Computed values

compound  case  theory  remark  removal energy (at the easiest site found, with any ligands taken from the surface) [eV]
F-exchanged Si(111):H (one H per top Si atom) with 5.2 H per nm² converted to F  removal of one surface atom as SiF(g), surface unit cell of 1.15 nm²  r2SCAN+rVV10  not checked against measurements; an upper bound  6.20